Calculated properties

r²SCAN+rVV10 gives Ba₂SbSe₃ (space group No. 71) a lightness (L*) of 54, a redness (a*) of 14, a CIE b* of -6 and a metric chroma C*_ab of 15.

DFT (r2SCAN) predicts that ThZn3Ga (space group I4mm) has a lightness (L*) of 80, a redness (a*) of 3, a CIE b* of -3 and a metric chroma C*_ab of 5.

DFT (r2SCAN) predicts that NbRu₆In₅ (space group No. 65) has a lightness (L*) of 76, a redness (a*) of 0.00, a CIE b* of -3 and a metric chroma C*_ab of 3.

r²SCAN+rVV10 predicts that Ba₂CaPd₃Sb₄ (space group No. 115) has a lightness (L*) of 63, a redness (a*) of 3, a CIE b* of -3 and a metric chroma C*_ab of 4.

DFT (r2SCAN) predicts that TiAg2Zn4 (space group Cmmm) has a lightness (L*) of 84, a redness (a*) of 4, a CIE b* of -3 and a metric chroma C*_ab of 5.

DFT (r2SCAN) predicts that LaPdAg₄ (space group No. 216) has a lightness (L*) of 76, a redness (a*) of 5, a CIE b* of -3 and a metric chroma C*_ab of 5.

DFT (r2SCAN) predicts that Lu3Pd5 (space group Cmcm) has a lightness (L*) of 75, a redness (a*) of 2, a CIE b* of 2 and a metric chroma C*_ab of 3.

DFT (r2SCAN) predicts that SrAgZn₂Ge (space group No. 44) has a lightness (L*) of 77, a redness (a*) of 2, a CIE b* of -1 and a metric chroma C*_ab of 2.

DFT (r2SCAN) predicts that TaRh₆Be₅ (space group No. 71) has a lightness (L*) of 76, a redness (a*) of 1, a CIE b* of 2 and a metric chroma C*_ab of 3.

DFT (r2SCAN) gives La2NbIr3Ge4 (space group P-4m2) a lightness (L*) of 74, a redness (a*) of 0.00, a CIE b* of 1 and a metric chroma C*_ab of 1.

DFT (r2SCAN) predicts that Ga₂Al₃ (space group No. 166) has a lightness (L*) of 97, a redness (a*) of 0.00, a CIE b* of 0.00 and a metric chroma C*_ab of 0.00.

DFT (r2SCAN) predicts that Sc₂In₂S (space group No. 166) has a lightness (L*) of 78, a redness (a*) of -1, a CIE b* of 8 and a metric chroma C*_ab of 8.